compound	symmetry	functional	formation energy [eV per atom]
Li₂BeZnSb₂	I4̄2d, No. 122	r2SCAN	-0.39